formula; space group; case; experimental value; method; remark; result
monoclinic GaAlO3; -; -; -; TPSS; -; formation energy from the elements -2.50 eV/atom
Ni (nickel); -; -; saturation moment per atom 0.61 μB (fcc); GGA-PBE; -; magnetic moment per atom 0.63 μ_B/atom
CdHgSSe; R3m; -; -; GGA-PBEsol; -; mean atomic volume 26.8 Å3/atom
NbTaC; No. 156; -; -; LDA; doubtful: it includes the strain energy of another functional's geometry; formation energy from the elements -0.62 eV/atom
Al3Ir (1 1 1); No. 221; 11.1 Å thick film; -; revPBE; doubtful: the k-mesh, or the interpolation on it, may be too coarse; density of electronic states g(E) within roughly 0.2 eV on either side of the Fermi level 0.352 states/eV per atom
Ru2Co3Ir; No. 164; -; -; PET-OMat-S (machine-learned potential); -; formation energy from the elements 0.13 eV/atom
SnSrS2 (0 1 0); No. 14; 17.5 Å thick film; -; rev-vdW-DF2; -; ionization potential 4.13 eV
Zn3MgO4; No. 6; -; -; WC; -; mean atomic volume 11.9 Å3/atom
CoVSi; No. 216; -; -; r²SCAN; -; "isotropic shear modulus μ (Hill approximation) 118.3 GPa; isotropic Young's modulus in the Voigt–Reuss–Hill (VRH) scheme 298.6 GPa; C11 356.1 GPa; C12 134.9 GPa; C44 123.8 GPa"
In3P2As; I-4m2; neutral As vacancy, 30-atom cell, from the pure elements; -; PW91; doubtful: it includes the strain energy of another functional's geometry; E_f 1.79 eV
GaTi2; No. 194; point defect Zn_Ga, substituted fraction x = 1/12; -; GGA-PBEsol; -; density of electronic states g(E) within roughly 0.4 eV on either side of the Fermi level 1.096 states/eV per atom
TiSi (titanium monosilicide); -; (001)-cut slab, with a thickness of about 10 Å; -; GGA-PBE; -; "unit cell dimension a 3.647 Å; unit-cell parameter b 6.533 Å; mean nearest-neighbour distance 2.468 Å; thickness t measured between outermost atomic centres 9.196 Å"
MnP-type platinum silicide (0 1 0); -; 5.4 Å thick film; -; r²SCAN; -; "mean nearest-neighbour distance 2.378 Å; slab thickness between the outermost nuclei 3.484 Å; shortest interatomic contact 2.364 Å"
Ca3Ag3AsP2; P3; neutral P vacancy (next to 3 Ag and 6 Ca), 27-atom cell; -; r²SCAN; -; "average outward breathing displacement of the defect's nearest neighbours 0.007 Å; greatest distance moved by any host atom 0.050 Å"
AlGa2BP4; No. 8; -; -; GGA-PBEsol; doubtful; "ε_∞ (isotropic average) 10.38; polarization-averaged long-wavelength refractive index 3.222"
Ga2NAs; No. 26; -; -; GGA-PBEsol; -; density of electronic states g(E) within roughly 0.4 eV on either side of the Fermi level 0.062 states/eV per atom
InLu2GaO6; No. 146; -; -; PBE+D3; -; mixing enthalpy with respect to R3 GaIn3O6 and R3 GaLu3O6 -0.538 meV/atom
Ge3SnSi2N8; No. 6; -; -; r²SCAN; -; mean atomic volume 12.3 Å3/atom
LiInS2 (lithium thioindate); -; (11-20)-cut slab, ≈8-Å-thick layer, indices in the ordered crystal's lattice basis; -; GGA-PBEsol; -; "unit cell dimension a 6.508 Å; unit-cell parameter b 7.006 Å; mean nearest-neighbour distance 2.447 Å; thickness t measured between outermost atomic centres 6.420 Å"
ZnIn2S4; I41/amd; neutral Zn-on-In antisite, 28-atom cell, from the pure elements; -; LAK; doubtful: it includes the strain energy of another functional's geometry; E_f 1.52 eV
chalcopyrite cadmium tin arsenide (1 1 0); -; 8.6 Å thick film; -; SCAN; doubtful: it includes the strain energy of another functional's geometry; γ_surf 0.56 J/m²
FeB-type MnB; Pnma; (001) surface, 8.1 Å film; -; r²SCAN; doubtful: it includes the strain energy of another functional's geometry; γ_surf 3.48 J/m²
Al4As3P; P-43m; -; -; GGA-PBEsol; -; average electron effective mass 0.30 m_0
LaAlO3; Imma; Zn substituting for Al, 1 in 8; undoped LaAlO3 (amorphous): band gap 5.6 eV; r²SCAN; -; "computed widest band gap in the vicinity of the Fermi level 4.052 eV; computed energy gap between occupied and unoccupied states 0.000 eV"
MgSiTe3; No. 160; 2D sheet, 3 monolayers; -; rVV10; -; "mean nearest-neighbour distance 2.824 Å; thickness t measured between outermost atomic centres 27.69 Å; mean interlayer distance 10.31 Å"
ReCrW2O12; No. 139; -; -; GGA-PBEsol; -; density of electronic states g(E) within roughly 0.4 eV on either side of the Fermi level 0.235 states/eV per atom
Hg4Te3Se; No. 215; -; -; r²SCANh; doubtful: it includes the strain energy of another functional's geometry; mixing enthalpy with respect to F-43m HgSe and F-43m HgTe 8.079 meV/atom
PbTiO3; Pm; In substituting for Pb, 1 in 6; -; GGA-PBE; doubtful; "net spin magnetisation per cell 1 μB; largest local magnetic moment (spin contribution) 0.389 μB"
MnNa2Cl4 (0 1 0); No. 55; 17.6 Å thick film; -; GGA-PBEsol; -; "mean nearest-neighbour distance 2.555 Å; slab thickness between the outermost nuclei 16.29 Å; shortest interatomic contact 2.410 Å"
BiSb3SeTe5; No. 8; neutral point defect V_Sb (site 2 of 3), 30-atom cell, μ_i = μ_i(pure element); -; PBE+D3(BJ); -; E_f 2.03 eV
InSb; -; (110) film, about 9 Å thick, with As for the outermost Sb; -; GGA-PBEsol; -; ionization potential 4.78 eV
TeCrO6; Pm; -; -; HSE; -; computed direct band gap 2.727 eV